r²SCAN+U+rVV10 gives AgCrF$_{6}$ (silver chromium fluoride) [#2] a K/G of 2.17, a longitudinal sound velocity v$_{L}$ of 3.78 km/s, a transverse sound velocity of 2.02 km/s, an average elastic wave velocity v$_{m}$ of 2.25 km/s, a T$_{D}$ of 290 K and a κ$_{min}$ of 0.81 W/m·K.